Calculated properties

Compound & Space group & System & Method & Remark & Result \\
\hline
Nb2C & P-3m1 & Au substituting for Nb, 1 in 18 & HSE06 & - & average DOS within approximately ±0.4 eV of the Fermi level 0.265 states/eV per atom \\
niobium diboride & P3̄m1 & Ge dopant on a Nb site, 1 in 18 & PBEsol & - & average DOS within approximately ±0.4 eV of the Fermi level 0.321 states/eV per atom \\
Y₈CN₃ & R3̄m & - & optB88-vdW & - & average DOS within approximately ±0.4 eV of the Fermi level 0.787 states/eV per atom \\
Y₃Ir₂Pd & C2/m & Ni dopant on a Pd site, 1 in 4 & r2SCAN & - & average DOS within approximately ±0.4 eV of the Fermi level 0.435 states/eV per atom \\
Mg₈LaSb₆ & R3̄ & Pb dopant on a Sb site, 1 in 12 & r2SCAN+SOC & doubtful & average DOS within approximately ±0.4 eV of the Fermi level 0.183 states/eV per atom \\
NbV2C & Cmcm & W substituting for V, 1 in 12 & r2SCAN-L & - & average DOS within approximately ±0.4 eV of the Fermi level 0.478 states/eV per atom \\
MnFePt₂Ni₂ & P1 & - & PBEsol & - & average DOS within approximately ±0.4 eV of the Fermi level 1.316 states/eV per atom; largest on-site spin moment 2.887 μB \\
TaMo₂ & I4/mmm & - & optB88-vdW & - & average DOS within approximately ±0.4 eV of the Fermi level 0.493 states/eV per atom \\
CsAgCl₃ & I4/mmm & neutral Ag-on-Cl antisite (5-fold site), 40-atom cell & HSE06 & - & average DOS within approximately ±0.4 eV of the Fermi level 0.212 states/eV per atom \\
Sc₃VRu₄ & P4/mmm & Mg dopant on a Sc site (14-fold site), 1 in 12 & PBEsol & - & average DOS within approximately ±0.4 eV of the Fermi level 0.667 states/eV per atom \\
Mo2Ga2C & P63/mmc & Al substituting for Mo, 25% Al & HISS & - & average DOS within approximately ±0.4 eV of the Fermi level 0.257 states/eV per atom \\
nickel monoaluminide & I4₁/amd & Cu dopant on a Ni site, 1 in 18 & HSE06 & - & average DOS within approximately ±0.4 eV of the Fermi level 0.167 states/eV per atom \\
CrPdAs & Pnma & - & r2SCAN & - & average DOS within approximately ±0.4 eV of the Fermi level 0.340 states/eV per atom; spin polarization around the Fermi energy 26.25 %; largest on-site spin moment 3.453 μB \\
MgScZr & P4/nmm & neutral Zr-on-Sc antisite, 24-atom cell & r2SCAN & - & average DOS within approximately ±0.4 eV of the Fermi level 0.887 states/eV per atom \\
SrSi6 & Cmcm & - & r2SCAN & - & average DOS within approximately ±0.4 eV of the Fermi level 0.273 states/eV per atom \\
Sc3HfC2S2 & P3m1 & Te substituting for S (next to 3 Hf and 3 Sc), 1 in 8 & r2SCAN & - & average DOS within approximately ±0.4 eV of the Fermi level 0.270 states/eV per atom \\